Simulation summary

GAM run on HfNi6Ge6 (P6/mmm), -1.5% biaxial strain in the (0001) plane finished: DOS within ~0.4 eV of E_F = 0.595 states/eV per atom, energy difference ΔE with respect to the unstrained lattice = 7.489 meV atom⁻¹, mean in-plane stress (negative in compression) = -5.869 GPa
PBEsol run on Sc2IrCoGa4 (Amm2), +2% biaxial strain in the (001) plane finished: energy difference ΔE with respect to the unstrained lattice = 8.169 meV atom⁻¹, mean in-plane stress (negative in compression) = 4.139 GPa